First-principles data

Within r²SCAN, a neutral Fe-on-Cr antisite in Mn2Cr3FeO8 in R-3m (28-atom cell, from the pure elements) is found to have a formation enthalpy of 1.99 eV. Within HSE, tetragonal WCaO₄ (1 0 1) (14.2 Å film) is found to have a calculated E_gap of 5.66 eV. PdHf₂H₂ (1 0 1) in #139 (12.2 Å film) was studied in HSE, where its workfunction equals 3.66 eV. Within r2SCAN+D3(BJ)-ATM, Ga₃CuBa (1 0 0) in #107 (8.8 Å film) is found to have a surface energy of 0.97 J m⁻².